Calculated properties

Crystal, Symmetry, Case, Theory, γ_surf [J/m^2]
trigonal Ga7AlN8 (gallium aluminum nitride), P3m1, (21-30)-oriented surface, DFT (r2SCAN), 2.02